RPBE//r2SCAN+rVV10 predicts that the reaction N-H* + HfI4 → N-HfI3* + HI (first ligand exchange) on β-Si3N4 (0001) surface with NH2 and NH densities of 6.0 and 6.0 nm⁻², respectively (surface supercell of 1.50 nm²) (remark: r2SCAN+rVV10 missed its lab check on barriers; a lower path may exist) has a transition state energy with respect to the isolated reactants of 1.04 eV and a reverse reaction barrier measured from an intermediate of 0.46 eV. HSE06-D3(BJ)//r2SCAN+rVV10 gives the reaction Ru(tmm)(CO)3 → Ru(tmm)(CO)2* + CO (Ru(tmm)(CO)3 = tricarbonyl(trimethylenemethane)ruthenium) at a full inhibitor layer of butanoic acid (bound by nPrCOOH + OH* → C4H7O2* + H2O; 3.4 per nm²), less one molecule per cell, on amorphous SiO2 with 4.1 OH per nm² (1.45 nm² cell) (remark: not checked against measurements; an unconfirmed saddle; one patch of a glass that a learned potential made; the slab has a lower form) a TS energy relative to separated reactants of 1.07 eV, a ΔE‡ (from the adsorbed state) of 1.69 eV and an inhibitor-induced shift in transition-state energy (inhibited minus uninhibited surface, each at its best site) of 0.13 eV. optB88-vdW//r2SCAN+rVV10 predicts that the reaction Hf(NMe2)4 → C8H23HfN4* + H* (by C-H scission; Hf(NMe2)4 = tetrakis(dimethylamido)hafnium) at a full inhibitor layer of butyl(dimethylamino)dimethylsilane (bound by SiMe2(nBu)(NMe2) → SiC8H20N* + ½ H2; 2.0 per nm²) on clean W(110) surface (supercell area of 1.48 nm²) (remark: not checked against measurements; an unconfirmed saddle; the inhibitors move aside, over an unknown barrier) has a TS energy relative to separated reactants of 0.42 eV, a ΔE‡ (from the adsorbed state) of 1.63 eV and an inhibitor-induced shift in transition-state energy (inhibited minus uninhibited surface, each at its best site) of 3.35 eV. ωB97M-V//r2SCAN+rVV10 gives the reaction HBpin → B(pin)* + H* (HBpin = pinacolborane) on amorphous Al2O3 with 7.2 OH per nm² (1.11 nm² cell) (remark: r2SCAN+rVV10 missed its lab check on barriers; one patch of a glass that a learned potential made; the slab has a lower form) a TS energy relative to separated reactants of -0.52 eV. rev-vdW-DF2//r2SCAN+rVV10 predicts that the reaction [C4H9S]* + HfCpCl3 → Cl* + [C4H9S]Hf(C5H5)Cl2 (HfCpCl3 = trichloro(cyclopentadienyl)hafnium) at a full inhibitor layer of butanethiol (bound by BuSH → C4H9S* + ½ H2; 5.7 per nm²) on clean Ru(0001) surface (supercell area of 1.57 nm²) (remark: not checked against measurements; from a constrained structure, not a true saddle) has a TS energy relative to separated reactants of 4.24 eV and a ΔE‡ (from the adsorbed state) of 4.68 eV. optB88-vdW//r2SCAN+rVV10 gives the reaction O-H* + Hf(MeCp)2Me(OMe) → O-Hf(MeCp)2Me* + MeOH (Hf(MeCp)2Me(OMe) = methoxo(methyl)bis(methylcyclopentadienyl)hafnium) at a full inhibitor layer of acetylacetone (enol) (bound by Hacac + OH* → C5H7O2* + H2O; 3.3 per nm²), less one molecule per cell, on amorphous HfO2 with 6.7 OH per nm² (1.19 nm² cell) (remark: not checked against measurements; a spectator ligand has slipped on or left its metal; one patch of a glass that a learned potential made) a TS energy relative to separated reactants of 1.06 eV, a ΔE‡ (from the adsorbed state) of 2.17 eV and an inhibitor-induced shift in transition-state energy (inhibited minus uninhibited surface, each at its best site) of 1.82 eV.